According to PET-MAD-S 1.6 (machine-learned potential), a Mo_V center in TaV2Ge6 (C222, #21) (1/8 substitution) has a substitution energy of 0.14 eV.